SbBO3 (P21, monoclinic) by r²SCAN+rVV10 → low-frequency dielectric constant 18
NaScSe2 (P3m1, trigonal) by r²SCAN+rVV10 → low-frequency dielectric constant 13
ScPS4 (P-1, triclinic) by r²SCAN+rVV10 → low-frequency dielectric constant 9
NaLi2Cl3 (Cmc21) by DFT-r2SCAN → low-frequency dielectric constant 4